Computed values

Ti diffusion along the coincidence interface of Ru(0001) with Ti-terminated TiN(111), matched at 16:13 surface cells, rotated by 13.9°, TiN strained by 0.3% and 0.3%
functional: RPBE
remark: the same calculation in r2SCAN missed its lab check; an idealized interface
migration barrier of the pair of substitutional Ti and a vacancy on Ru sites (along [2-1-10]): 2.30 eV
migration barrier of the pair of substitutional Ti and a vacancy on Ru sites (along [01-10]): 2.30 eV